First-principles data

wurtzite gallium(III) nitride in P63mc, niobium substituting for gallium (Nb_Ga), ground-state structure at each charge state q by HSE (remark: not checked against measurements) => formation energy relative to the unstrained crystal at -1.5% hydrostatic volume strain, charge +1, Fermi energy at the valence band edge 111 meV, formation energy relative to the unstrained crystal at +1.5% hydrostatic volume strain, charge +1, Fermi energy at the valence band edge -106 meV, formation energy at -2% (001) biaxial strain relative to the unstrained crystal, charge state +1, Fermi level at the valence band maximum 363 meV, formation energy at +2% (001) biaxial strain relative to the unstrained crystal, charge state +1, Fermi level at the valence band maximum -228 meV, E_form(ε = -1%) − E_form(ε = 0), uniaxial σ ∥ [100], q = +1, E_F = E_V, lowest-energy orientation 81 meV, E_form(ε = +1%) − E_form(ε = 0), uniaxial σ ∥ [100], q = +1, E_F = E_V, lowest-energy orientation -43 meV
vapor-phase ligand metathesis of SiF2(CH2CH3)2 with Zn(C2H5)2 giving SiF(CH2CH3)3 and Zn(C2H5)F by CCSD(T)//ωB97X-D3(BJ) (remark: not checked against measurements) => enthalpy change of the reaction at 298 K 48.8 kJ/mol
a-In-Ga-O (cation ratio In:Ga = 1:2), Ga atom (neighbours O at 1.87, 1.92, 1.96 and 2.00 Å; H at 1.70 Å; nearest metal In at 3.05 Å; 1.7 Å from the defect) at an O vacancy with one H 2.7 Å away (charge -1; as H on metal; the missing O was bonded to 1 In and 2 Ga; the metals nearest to the vacant site are Ga at 0.8 Å, In at 2.3 Å, Ga at 2.8 Å, Ga at 3.2 Å and Ga at 3.5 Å) by r2SCAN ΔSCF (remark: not checked against measurements; a learned potential made the glass; metals trap two of the electrons, and in HSE06 such forms are almost never as stable as charge +1; without the cell's charged background, about 0.2 eV higher per unit of positive charge) => XPS chemical shift ΔE_b of the Ga 2p level relative to its mean in the defect-free film -0.28 eV
CH3OH* → CH3O* + H* on acac-precovered Ir(211) (1.6 acac/nm²), 1.82 nm² cell, acac: acetylacetonate by optB88-vdW//rev-vdW-DF2 (remark: the same calculation in rev-vdW-DF2 missed its lab check on clean surfaces' barriers; the layer has a lower arrangement that the search missed; the barrier may be too high, as the path starts above the reactants' lowest state; the search may have missed a lower arrangement of the layer; any barrier to entering the layer is left out) => E_TS − E(gas-phase reactant) -0.22 eV
bare Cu2O(111), surface O atom (bonded to 3 Cu, and to B of the adsorbate; 0.1 Å below the adsorbate-free surface's top heavy atom) beside reacted B2H6 (rearranged), coverage 0.81 per nm² by PBEsol ΔSCF on r2SCAN+rVV10 geometries (remark: its lab check passed, but had no case like this; another termination may be more stable; the surface is metastable, as it has a lower form; includes a rearrangement of the slab; other products may be lower) => O 1s core ionization energy (relative to the vacuum level of the surface with no adsorbate, calibrated using one experimental peak) 537.11 eV, O 1s BE shift from the substrate signal 1.10 eV
otherwise clean Si(001)-2×1, with its top layer of Ge, reaction SiH2Cl* → SiH2* + Cl* (decomposition of an adsorbed fragment; the group's Cl moves to a surface Ge atom that is three or more bonds from its site, and its Si atom bonds to a surface Ge atom that is two bonds from its site) at the two atoms of one dimer (Ge-SiH2Cl and Ge-Cl), 2.36 nm² cell by rev-vdW-DF2//r2SCAN+rVV10 (remark: not checked against measurements; the reference surface relaxed to a lower form) => reaction energy ΔE 0.45 eV, ΔE_rxn, product at the best site found 0.11 eV
the gas-phase abstraction W((CH3)3CN)2(N(CH3)2)2 + OH → W(CH3C(CH2)(CH3)N)((CH3)3CN)(N(CH3)2)2 + H2O by PBE0-D3(BJ)//ωB97X-D3(BJ) (remark: the same calculation in ωB97M-V missed its lab check on transition metals' reaction enthalpies) => enthalpy change of the reaction at 298 K -63.2 kJ/mol
sapphire (aluminium oxide), sodium substituting for aluminum (Na_Al), charge -1, spin 1/2, about C1 symmetry, nucleus: Al with 6 O at 1.81 to 2.04 Å, 1.88 Å from the atom with the most spin by r2SCAN on HSE06 geometries (remark: the isotropic part lacks core polarization) => ²⁷Al Fermi contact coupling A_iso -21.0 MHz, ²⁷Al anisotropic hyperfine constant b (A∥ = a + 2b) 0.63 MHz
w-aluminum nitride, gallium-sulfur pair (Ga_Al–S_N), charge -1, atom: Ga with 3 N at 2.06 to 2.08 Å, 1 S at 2.44 Å and 2 Al at 2.44 to 2.45 Å, part of the defect by r2SCAN ΔSCF (remark: such values missed their lab check, which had only other elements) => Ga 2p core-level shift with respect to Ga_Al in the 0 charge state -1.73 eV, initial-state contribution to the Ga 2p core-level shift relative to substitutional Ga on the Al site in charge state 0 -1.29 eV, final-state contribution to the Ga 2p core-level shift relative to Ga on the Al site in charge state 0 -0.44 eV
gaseous GaCl(NMe3), name: chloro(trimethylamine)gallium by binary-encounter-Bethe (BEB) theory on G0W0 levels//ωB97X-D3(BJ) (remark: not checked against measurements) => Maxwellian electron-impact ionization rate coefficient at T_e = 2 eV 7.2e-16 m³/s, Maxwellian electron-impact ionization rate coefficient at T_e = 3 eV 5e-15 m³/s, Maxwellian electron-impact ionization rate coefficient at T_e = 5 eV 2.9e-14 m³/s, Maxwellian electron-impact ionization rate coefficient at T_e = 10 eV 1.4e-13 m³/s
bare monoclinic-phase HfO2 (-111) substrate, surface Hf atom (bonded to 6 O, and to Cl of the adsorbate; 1.3 Å below the adsorbate-free surface's top heavy atom; one of 3 alike) beside reacted SOCl2 (split into ClOS (on Hf and O) and Cl (on Hf)), surface coverage 0.76 nm⁻² by PBEsol ΔSCF on r2SCAN+rVV10 geometries (remark: its lab check passed, but had no case like this; its calibration, in a metal, may not carry over; other products may be lower; less sure for a transition metal in a compound) => Hf 4f7/2 core ionization energy (relative to the vacuum level of the surface with no adsorbate, calibrated using one experimental peak) 21.35 eV
lone Co adatom on the Ag-alloyed Ta(110) surface, with Ag in 25% of top-layer sites by r2SCAN+rVV10 (remark: functionals disagree on its spin; the added element's arrangement is assumed) => exchange-reaction energy with a surface atom -1.375 eV
cleavage of the Si–H bond in the SiH(SiH3)F–H cluster model of silicon by F⁻ in aqueous solution, explicit solvation by 3 further H2O, 1 mol dm⁻³ etchant, by an associative mechanism by ωB97M-V/SMD//B3LYP-D4 (remark: this method missed its lab check; the change with temperature is unreliable) => Gibbs free energy barrier at 80 °C (largest rise from the reactants or any preceding minimum) 100.9 kJ/mol, per-bond log10 TST rate (rate in s⁻¹) for 1 M etchant at T = 80 °C -2.1
Ru in P63/mmc, Al-B pair (Al on Ru's site and interstitial B), 96-site supercell, 2.10 Å apart, sharing 2 host neighbours, B beside 5 Ru by RPBE on rescaled r2SCAN geometries (remark: not checked against measurements; the interaction reaches far, so further shells and periodic images may matter; may not be converged with the k-mesh) => E_bind (> 0 attractive, < 0 repulsive) -0.073 eV
non-crystalline SiO2 with F, in reconstructed form, one impact of a neutral 35 eV Ar atom, incident along the normal, aimed at a point 0.1 Å from the highest atom, which is F, on a line that passes 0.10 Å from F 0.8 Å above the top and 1.02 Å from Si 0.4 Å below the top, slab at 0 K, at the moment of the greatest force on the projectile by RPBE on r2SCAN geometries (remark: not checked against measurements; one trajectory, not a mean; a learned potential made the glass) => potential energy with respect to the substrate at rest and the projectile at infinite separation 14.38 eV
clean GaAs(110) under +3.0% biaxial strain, reaction PH3(g) → PH2* + H* (dissociative adsorption; PH2 goes to the Ga atom and H to the As atom) at two bonded surface atoms (bare Ga and bare As), 1.44 nm² slab cell by r2SCAN+rVV10 (remark: not checked against measurements) => adsorption energy before reaction (negative if bound) -0.83 eV, product energy referenced to the separated reactants -0.64 eV
transition state of the gas-phase reaction Hf(CH3O)3Cp + SiH(OSiH3)3 → Hf(Si(OSiH3)3)(CH3O)3 + CpH, singlet path; second reactant: a molecular model of a hydride; surface modeled: silica by ωB97X-D3(BJ) (remark: another of the model's groups binds in the highest saddle, which may lie too low) => absolute frequency of the imaginary mode 56 cm^-1, additional inter-reactant Hf–Si bond distance 3.38 angstrom, MBO of the extra Hf–Si bond between the two reactants 0.13, additional inter-reactant Hf–H bond distance 2.34 angstrom, MBO of the extra Hf–H bond between the two reactants 0.17, Σq_Hirshfeld (atoms of reactant 1) 0.25 e
short-circuited Pt/BaTiO3/Pt heterostructure (tetragonal P4mm film, all layers (001)-oriented), 17 cation planes, BaO-terminated, fcc Pt strained to the film, abrupt single-domain model, all outermost cations at the top interface replaced by Ca, P pointing away from the top interface, planes numbered from the interface P points away from by r2SCAN+rVV10 (remark: not checked against measurements) => layer-projected DOS at the Fermi energy, cation layer 7 9.3e-07 per eV per cation, layer-projected DOS at the Fermi energy, cation layer 8 9.6e-06 per eV per cation, layer-projected DOS at the Fermi energy, cation layer 9 6.5e-08 per eV per cation, layer-projected DOS at the Fermi energy, cation layer 10 2.6e-06 per eV per cation, layer-projected DOS at the Fermi energy, cation layer 11 4.1e-08 per eV per cation, layer-projected DOS at the Fermi energy, cation layer 12 2.3e-05 per eV per cation
amorphous In-Ga-Zn oxide (In:Ga:Zn = 1:2:1), O atom (bonded to 1 In and 2 Ga; 2.63 Å from the defect) at an O vacancy (charge 0; the missing O was bonded to 1 In and 3 Ga; nearest metals Ga at 1.4 Å, In at 2.0 Å, Ga at 2.3 Å, Ga at 2.6 Å and Ga at 3.5 Å) by r²SCAN (remark: not checked against measurements; a learned potential made the glass; with the core hole its sign may differ) => O 1s binding energy shift without final-state effects, relative to the O average in the defect-free film -0.16 eV, initial-state O 1s core-level binding energy shift relative to the same atom in the defect-free structure 0.09 eV
cubic scandium(III) oxide, scandium-vacancy-assisted migration of scandium-site germanium, path: the lowest for long-range travel, charge -2 by r²SCAN (remark: a rival form or path lies close; not checked against measurements) => migration volume ΔV_m = ∂E_m/∂P -2.4 Å³, dE_m/dε for in-plane biaxial strain, (001) plane (ε > 0 in tension, min. over orientations) -115 meV/%, dE_m/dε for in-plane biaxial strain, (001) plane (ε > 0 in tension, max. over orientations) 148 meV/%, min. dE_m/dε over orientations (uniaxial stress ∥ [110], tensile ε > 0) -107 meV/%, max. dE_m/dε over orientations (uniaxial stress ∥ [110], tensile ε > 0) 98 meV/%
borophosphosilicate glass (Si28B6P4O75, B:P:Si = 3:2:14), reaction Si-O + HBr → Si-Br + H-O of one molecule with one Si-O bond, at one 1.62 Å bond picked for a low transition state, with the attacked Si bonded to 4 O, and the leaving O to 1 B and 1 Si at an angle of 123° to the bond, at the transition state by r2SCAN+rVV10 (remark: the glass is a bond-switching model; a higher saddle may lie on the way) => separation between the Si under attack and the departing O 2.26 angstrom, Si–Br distance (attacked atom to the molecule's Br) 2.28 angstrom, separation of the migrating hydrogen from the molecule-derived bromine 2.36 angstrom, separation between the departing oxygen and the hydrogen being transferred 0.97 angstrom
the reaction SiH3CH3* → CH3* + SiH3* on Ni/Si-terminated NiSi(111) precovered with 0.6 iPr-dad per nm², 1.54 nm² cell, iPr-dad: 1,4-diisopropyl-1,4-diazabutadiene by harmonic transition-state theory on optB88-vdW//rev-vdW-DF2 (remark: the same calculation in rev-vdW-DF2 missed its lab check on clean surfaces' barriers; a lower path, on which other bonds change too, may exist) => log10 of the reverse rate constant in s⁻¹ at 300 °C, per site at unit coverages -13.5, base-10 logarithm of the reaction probability per incident gas molecule at 300 °C, if not blocked by the layer -14.7
tetragonal germanium oxide, nickel substituting for germanium (Ni_Ge), charge -2, spin 1, about D2h symmetry, nucleus: O with 3 Ge at 1.86 to 1.90 Å, 4.38 Å from the atom with the most spin, mean of 2 alike by r2SCAN on HSE06 geometries => ¹⁷O quadrupolar coupling constant C_Q 7.55 MHz, integrated spin magnetization in the atom's Voronoi volume 0.004 electrons
o-Hf0.5Zr0.5O2(100) on a-SiO2, Hf atom (bonded to 6 O at 2.03 to 2.22 Å; 2.1 Å from the defect's centre; 6.4 Å into the orthorhombic Hf0.5Zr0.5O2 from the interface) at an O vacancy (charge 0; 5.9 Å into the orthorhombic Hf0.5Zr0.5O2 from the interface) in a stack by HSE (remark: one small model of the interface; the alloy is an ordered stand-in) => IAO partial charge on Hf in the ground state 1.32 e